{"formula": "LaMg₃Ga₂", "sg": "Immm", "xc": "DFT-r2SCAN", "average partial charge on lanthanum by Bader partitioning [e]": 1.20, "average partial charge on magnesium by Bader partitioning [e]": 1.34, "average partial charge on gallium by Bader partitioning [e]": -2.58}
{"formula": "Pd₉AgBi₂", "sg": "P4/mmm", "xc": "DFT-r2SCAN", "Pd 4d contribution to N(E_F) in states per eV per Pd atom": 0.55, "Ag 4d contribution to N(E_F) in states per eV per Ag atom": 0.082, "Bi 6s contribution to N(E_F) in states per eV per Bi atom": 0.044, "Bi 6p contribution to N(E_F) in states per eV per Bi atom": 0.24}
{"formula": "RbAgMoBr₆", "sg": "C2/c", "xc": "r²SCAN+U+rVV10", "principal EFG component V_zz at the Rb site [×10²¹ V/m²]": -3.19, "η of the EFG at Rb": 0.07, "Rb quadrupolar coupling constant C_Q (absolute value) [MHz]": 10.3, "highest NQR transition frequency for Rb [MHz]": 5.15, "principal EFG component V_zz at the Ag site [×10²¹ V/m²]": -8.76, "η of the EFG at Ag": 0.06}
{"formula": "SiB6", "sg": "R-3m", "xc": "DFT-r2SCAN", "number of electrons in occupied 3p states per Si atom": 2.2, "band center ε_3p − E_F of occupied Si states [eV]": -2.62, "number of electrons in occupied 2p states per B atom": 2.4, "band center ε_2p − E_F of occupied B states [eV]": -4.30}
{"formula": "TiVPd", "sg": "P4/nmm", "xc": "DFT-r2SCAN", "product of resistivity and electron mean free path along the least favourable axis [×10⁻¹⁶ Ω m²]": 25.8}
{"formula": "TbRh₂Ge₂", "sg": "I4/mmm", "xc": "DFT-r2SCAN", "DOS(E_F) [per eV per atom]": 0.49}
{"formula": "YSc₂ZnO", "sg": "P4/mmm", "xc": "DFT-r2SCAN", "Y 4d contribution to N(E_F) in states per eV per Y atom": 0.54, "Sc 3d contribution to N(E_F) in states per eV per Sc atom": 0.74, "Zn 3d contribution to N(E_F) in states per eV per Zn atom": 0.014, "O 2p contribution to N(E_F) in states per eV per O atom": 0.018}
{"formula": "Mg₃NiIr₂", "sg": "Cmmm", "xc": "DFT-r2SCAN", "ħω_p [eV]": 5.37, "RMS Fermi velocity [×10⁵ m/s]": 6.65, "interconnect figure of merit ρλ [×10⁻¹⁶ Ω m²]": 11.8, "smallest principal plasma frequency [eV]": 4.64, "largest principal value of ω_p [eV]": 6.01, "ρ × λ (best axis) [×10⁻¹⁶ Ω m²]": 9.40}